Computed values

TiSc4N4 in I4/m, #87, (110) facet, half a layer of Ti termination above ScN
functional: r²SCAN
outer atoms move out from slab middle (Ti): -0.26 Å

Ag2SbBS4 in Pmn21, #31, (010) facet, 2 Ag termination above 2 S
functional: r²SCAN
outer atoms move out from slab middle (Ag): -0.46 Å

Ba5Nb2O11 in C2/c, #15, (11-1) facet, O termination above Ba3O4
functional: r²SCAN
outer atoms move out from slab middle (O): -0.60 Å

TmMo6Se8 in R-3, (10-11) surface, ending in half a plane of Tm over Se
functional: r²SCAN
outer atoms move out from slab middle (Tm): -1.85 Å

CsCl-type NiSi, (111) facet, half a layer of Ni termination above Si
functional: r²SCAN
outer atoms move out from slab middle (Ni): -0.66 Å

brannerite-type CuV2O6 in C2/m, (010) surface, ending in half a plane of CuV2O6 over CuV2O6
functional: r²SCAN
outer atoms move out from slab middle (V): -0.16 Å
outer atoms move out from slab middle (Cu): -0.12 Å

Ag4La3Si2 in C2/m, #12, (40-1) facet, Ag termination above AgSi
functional: r²SCAN
outer atoms move out from slab middle (Ag): -0.33 Å

PdRb2Se2 in Immm, #71, (011) facet, Rb termination above Se
functional: r2SCAN+rVV10
outer atoms move out from slab middle (Rb): -0.10 Å

Fe3B2 in P4/mbm, (100) surface, ending in Fe over B
functional: r²SCAN
outer atoms move out from slab middle (Fe): -0.16 Å

FeSbO4 in Cmmm, (111) surface, ending in 2 O over FeSb
functional: r2SCAN+U
outer atoms move out from slab middle (O): 0.00 Å

SnCuLa in P63/mmc, #194, (10-10) facet, half a layer of La termination above CuSn
functional: r²SCAN
outer atoms move out from slab middle (La): -0.17 Å

NiSbF in Pmmn, #59, (010) facet, NiSbF termination above NiSbF
functional: r²SCAN
outer atoms move out from slab middle (Ni): -0.69 Å
outer atoms move out from slab middle (Sb): 0.06 Å
outer atoms move out from slab middle (F): 0.69 Å

Bi2Au2Ca3 in Cmmm, #65, (100) facet, Bi2Au2Ca3 termination above Bi2Au2Ca3
functional: r2SCAN+rVV10
outer atoms move out from slab middle (Au): 0.12 Å
outer atoms move out from slab middle (Bi): 0.19 Å

Ba3CaRuO6 in R-3c, (11-20) surface, ending in 2 Ba over 2 O
functional: r²SCAN
remark: The ionisation energy lies outside the usual range, so it may be wrong
outer atoms move out from slab middle (Ba): -0.19 Å

alpha-Sr2CuB2O6, (001) facet, half a layer of Cu termination above O
functional: r²SCAN
outer atoms move out from slab middle (Cu): -0.58 Å

IrCa3O6 in P21/c, #14, (10-1) facet, O termination above O
functional: r²SCAN
outer atoms move out from slab middle (O): -0.10 Å

CuYSe2 in C2/m, #12, (201) facet, CuSe termination above Y
functional: r²SCAN
outer atoms move out from slab middle (Cu): -0.40 Å
outer atoms move out from slab middle (Se): 0.06 Å

MnSrAsF in P4/nmm, #129, (114) facet, As termination above Sr
functional: r²SCAN
outer atoms move out from slab middle (As): 0.01 Å

Co2V2O11Se2 in P21/m, #11, (102) facet, O termination above O, 3 O, O4Se, Co2V2O2 and Se
functional: r2SCAN+U
outer atoms move out from slab middle (O): -0.57 Å

Al7Au3Ho in R-3c, #167, (0001) facet, half a layer of Ho termination above 3 Al
functional: r²SCAN
outer atoms move out from slab middle (Ho): -0.22 Å

Zr5AlPb3 in P63/mcm, (10-11) surface, ending in half a plane of Zr2Al over Pb
functional: r²SCAN
outer atoms move out from slab middle (Zr): -0.38 Å
outer atoms move out from slab middle (Al): -0.03 Å

BaPtP2O8 in C2/m, #12, (11-2) facet, O termination above O and O
functional: r²SCAN
outer atoms move out from slab middle (O): -0.14 Å

V3Sc2Si4 in P41212, #92, (001) facet, half a layer of V termination above Sc
functional: r²SCAN
outer atoms move out from slab middle (V): -0.14 Å

V2Zn4O9 in P21, #4, (001) facet, 2 O (out of 3 O) termination above O, V, half a layer of V, O, ZnO, O (out of 3 O) and 2 O
functional: r²SCAN
outer atoms move out from slab middle (O): 0.09 Å